First-principles data

mBEEF gives intermetallic ScTi₃ (Cmcm) (remark: doubtful: it includes the strain energy of another functional's geometry) a formation energy per atom of 0.06 eV/atom.
AM05 gives intermetallic Sr₂BaIn (P4mm) (remark: doubtful: it relaxed to a cell whose proportions differ from the given one's by over 8%) a formation energy per atom of -0.26 eV/atom.
LDA gives intermetallic Sc₃Co (P6₃/mmc) (remark: doubtful: it includes the strain energy of another functional's geometry) a formation energy per atom of -0.03 eV/atom.
PBEsol predicts that intermetallic SrPt₂Cd₃ (P6/mmm) has a formation energy per atom of -0.44 eV/atom.